DFT results

elementary step MoO$_{2}$Cl$_{2}$* → MoO$_{2}$Cl* + Cl* on the Si termination of Mo$_{3}$Si(110) at 17.7 nm⁻² Mo precoverage, surface cell area 1.35 nm² / optB88-vdW//rev-vdW-DF2 (remark: the same calculation in rev-vdW-DF2 missed its lab check on clean surfaces' barriers; an adsorbed state may be short-lived; it may split as it lands) / activation energy (E$_{a}$) relative to the adsorbed reactant state 0.04 eV